Calculated properties

C6H6S6 [P21/c], under uniaxial strain of +1.6% in the [010] direction by r²SCAN+D4 -> electron band mass 1.59 mₑ
CuS [P63/mmc] by DFT (r2SCAN) -> density 5.409 g/cm3, average distance from each atom to its closest neighbor 2.452 angstrom, a-axis length 3.553 angstrom, c-axis lattice parameter 5.369 angstrom, shortest Cu nearest-neighbor distance 2.452 angstrom [experiment: CuS (covellite, P63/mmc): density = 4.6 g/cm³]
SnWS3Se [C2/m] by SG4 -> DOS within ~0.4 eV of EF 0.432 states/eV per atom
CaIn2Te4 [I422], -4.5% isotropic strain within the (001) plane by PET-OMAD-S (machine-learned potential) -> volume 30 A^3/atom
MgLaAu2Zn2 [C2/m] by SevenNet-l3i5 (machine-learned potential) -> volume 21 A^3/atom
Cd4TaNbO9 [P3c1] by DFT (PBEsol) -> volume 13 A^3/atom
Ag4ZnCdO8 [F-43m], lattice fixed to that of Cu4ZnCdO8 by optB88-vdW (remark: doubtful: the cells may be in different spin or electronic states, so their differences needn't come from the stated change) -> DOS within ~0.4 eV of EF 0.894 states/eV per atom
Ba2Os2O7 [Fd-3m] by DFT (r2SCAN) -> density 8.267 g/cm3, average distance from each atom to its closest neighbor 2.084 angstrom, a-axis length 10.72 angstrom, ⟨dNN⟩ (Os site, 6-fold coordination) 1.996 angstrom
Rb2CaH4 [I4/mmm] by hybrid DFT (HSE06) (remark: doubtful: it includes the strain energy of another functional's geometry) -> formation energy from the elements -0.4 eV per atom
ZrMnCoSn [F-43m] by BEEF-vdW -> formation energy from the elements -0.2 eV per atom
NaMg2AlSe4 [I-42m] by DFT (PBEsol) -> formation energy from the elements -1.1 eV per atom
Ba3ScCo2O9 [P-3m1] by DFT (r2SCAN) -> total magnetic moment per atom 0.5 μB per atom